compound, space group, system, method, result, experiment
trigonal Cu2GaAlO4, "P-3m1, trigonal", -, r2SCAN meta-GGA, mass per unit volume 5.74 g/cm3; decomposition energy (negative if stable) 11 meV atom⁻¹; energy of cohesion 5.07 eV per atom, -
tetragonal Pb2HfTiO6, "I4mm, tetragonal", -, r²SCAN+U, mass per unit volume 9.15 g/cm3; decomposition energy (negative if stable) 24 meV atom⁻¹, -
pseudobrookite Sc2TiO5, -, -, r²SCAN+rVV10, mass per unit volume 3.64 g/cm3; decomposition energy (negative if stable) 13 meV atom⁻¹; energy of cohesion 7.15 eV per atom, -
trigonal Pd2In2Ga, "P-3m1, trigonal", -, r2SCAN meta-GGA, mass per unit volume 9.15 g/cm3; decomposition energy (negative if stable) 8 meV atom⁻¹; energy of cohesion 3.71 eV per atom; N(EF) 0.25 per eV per atom, -
HfNbSi, I4/mmm, -, r2SCAN meta-GGA, mass per unit volume 9.36 g/cm3; energy of cohesion 6.56 eV per atom; N(EF) 0.454 per eV per atom, -
cubic Th2NiRu, "Fm-3m, cubic", -, r2SCAN meta-GGA, mass per unit volume 11.89 g/cm3; decomposition energy (negative if stable) 234 meV atom⁻¹; energy of cohesion 5.96 eV per atom; N(EF) 0.91 per eV per atom, -
NdGaTe2, Pmc21, -, r²SCAN+rVV10, mass per unit volume 6.51 g/cm3; decomposition energy (negative if stable) 64 meV atom⁻¹; N(EF) 0.15 per eV per atom, -
trigonal ScTi2N2, "P-3m1, trigonal", -, r2SCAN meta-GGA, mass per unit volume 4.64 g/cm3; energy of cohesion 6.23 eV per atom; N(EF) 0.534 per eV per atom, -
tetragonal Zr3Ge, "I-4, tetragonal", -, r2SCAN meta-GGA, mass per unit volume 6.79 g/cm3; decomposition energy (negative if stable) 25 meV atom⁻¹; energy of cohesion 5.82 eV per atom; N(EF) 1.07 per eV per atom, -
Cs2PdS8, I41/acd, -, r²SCAN+rVV10, mass per unit volume 3.40 g/cm3; energy of cohesion 3.34 eV per atom, -
trigonal NiHf2N2, "P-3m1, trigonal", -, r2SCAN meta-GGA, mass per unit volume 10.33 g/cm3; decomposition energy (negative if stable) 532 meV atom⁻¹; energy of cohesion 6.42 eV per atom; N(EF) 0.32 per eV per atom, -
cubic Cd31MoSe32, "Pm-3m, cubic", -, r2SCAN meta-GGA, mass per unit volume 6.91 g/cm3; decomposition energy (negative if stable) 108 meV atom⁻¹; energy of cohesion 2.52 eV per atom; N(EF) 0.05 per eV per atom, -
orthorhombic ZrFeSi, "Pnma, orthorhombic", no spin, r²SCAN+rVV10, mass per unit volume 6.63 g/cm3; energy of cohesion 5.89 eV per atom; N(EF) 0.328 per eV per atom, -
orthorhombic CaZn2F6, "Pbcn, orthorhombic", -, r2SCAN meta-GGA, mass per unit volume 4.33 g/cm3; decomposition energy (negative if stable) 10 meV atom⁻¹; energy of cohesion 4.28 eV per atom, -
beta-Ge3N4, -, -, r2SCAN meta-GGA, mass per unit volume 5.27 g/cm3; decomposition energy (negative if stable) -155 meV atom⁻¹; energy of cohesion 4.56 eV per atom, "Ge3N4 (hexagonal): density 5.25 g/cm³ (powder, 298 K)"
anatase TiO2, I41/amd, -, r2SCAN meta-GGA, mass per unit volume 3.88 g/cm3; decomposition energy (negative if stable) -151 meV atom⁻¹; energy of cohesion 6.78 eV per atom, "density 3.84 g/cm³ (anatase), cohesive energy 6.5625 eV per atom (anatase, 0 K)"
tetragonal Mg5Te4S, "I-4, tetragonal", -, r²SCAN+rVV10, mass per unit volume 3.57 g/cm3; decomposition energy (negative if stable) 28 meV atom⁻¹; energy of cohesion 3.35 eV per atom, -
trigonal SrSnTeO6, "P312, trigonal", -, r2SCAN meta-GGA, mass per unit volume 5.43 g/cm3; decomposition energy (negative if stable) -28 meV atom⁻¹; energy of cohesion 4.67 eV per atom, -
orthorhombic HfMnAs, "Pnma, orthorhombic", -, r2SCAN meta-GGA, mass per unit volume 10.71 g/cm3; decomposition energy (negative if stable) 5 meV atom⁻¹; energy of cohesion 4.92 eV per atom; N(EF) 0.56 per eV per atom, -
orthorhombic CaSbF5, "Cmcm, orthorhombic", -, r²SCAN+rVV10, mass per unit volume 4.51 g/cm3; decomposition energy (negative if stable) 1 meV atom⁻¹; energy of cohesion 4.62 eV per atom, -
Sc5In2Bi2, Cmce, -, r2SCAN meta-GGA, mass per unit volume 6.47 g/cm3; decomposition energy (negative if stable) -9 meV atom⁻¹; energy of cohesion 3.95 eV per atom; N(EF) 0.53 per eV per atom, -
PrMgIn, P-62m, -, r2SCAN meta-GGA, mass per unit volume 5.61 g/cm3; decomposition energy (negative if stable) -56 meV atom⁻¹; N(EF) 0.13 per eV per atom, -
tetragonal Pd5ZnS, "P4/mmm, tetragonal", -, r2SCAN meta-GGA, mass per unit volume 10.02 g/cm3; decomposition energy (negative if stable) 5 meV atom⁻¹; energy of cohesion 3.92 eV per atom; N(EF) 0.31 per eV per atom, -
orthorhombic Sc6Co2Al, "Immm, orthorhombic", no spin, r2SCAN meta-GGA, mass per unit volume 3.91 g/cm3; energy of cohesion 4.38 eV per atom; N(EF) 0.911 per eV per atom, -
hR24-WB3, -, -, r²SCAN+rVV10, mass per unit volume 9.86 g/cm3; decomposition energy (negative if stable) -15 meV atom⁻¹; energy of cohesion 7.13 eV per atom; N(EF) 0.09 per eV per atom, -
C15b MgCu4Sn, -, -, r2SCAN meta-GGA, mass per unit volume 7.73 g/cm3; decomposition energy (negative if stable) -23 meV atom⁻¹; energy of cohesion 3.54 eV per atom; N(EF) 0.14 per eV per atom, -
monoclinic Zr15AlSi16, "C2, monoclinic", -, r2SCAN meta-GGA, mass per unit volume 5.46 g/cm3; decomposition energy (negative if stable) 47 meV atom⁻¹; energy of cohesion 5.98 eV per atom; N(EF) 0.25 per eV per atom, -
orthorhombic CdNb15N16, "Fmm2, orthorhombic", -, r2SCAN meta-GGA, mass per unit volume 8.33 g/cm3; decomposition energy (negative if stable) 112 meV atom⁻¹; energy of cohesion 6.61 eV per atom; N(EF) 0.23 per eV per atom, -
Tm6CoBi2, P-62m, -, r2SCAN meta-GGA, mass per unit volume 10.43 g/cm3; N(EF) 0.47 per eV per atom, -
triclinic Zn8Ti7VN16, "P1, triclinic", -, r²SCANh, mass per unit volume 4.96 g/cm3; decomposition energy (negative if stable) 16 meV atom⁻¹, -
rhombohedral Bi2CuFeO6, "R3, rhombohedral", -, r²SCAN+U, mass per unit volume 8.70 g/cm3, -
K2AuBi, Cmcm, -, r2SCAN meta-GGA, mass per unit volume 5.66 g/cm3; decomposition energy (negative if stable) -29 meV atom⁻¹; energy of cohesion 2.38 eV per atom, -